DFT results

Calculations on the GdMg3(110) surface [#225] (d_slab = 5.1 Å) with PBEsol+U (remark: not the ground state) yield a total magnetic moment per atom of 1.88 Bohr magnetons per atom.
Calculations on As substituting for Ge (site 1 of 2) in SrGe2 [R-3m] (1 in 16) with DFT-HSE06 yield a calculated ε(lowest unoccupied) − ε(highest occupied) of 0.000 eV.